Calculated properties

Crystal  Case  Method  Remark  Infrared intensity (per cell, summed over both in-plane directions) [km/mol]
α-cristobalite SiO2(101) surface with 4.9 single silanol groups per nm²  band of the C-C stretch of CH3 bonded to C (mixed with the Si-O stretch of O bonded to C and Si; O-C stretch of CH2 bonded to C and O; one mode per cell) at the reacting site after the step O-H* + SiMe3(OEt) → O-SiMe2(OEt)* + CH4, slab model with a cell area of 1.6 nm²  GGA-PBEsol  not checked against measurements; the product may have lower forms; rough, from few k-points  88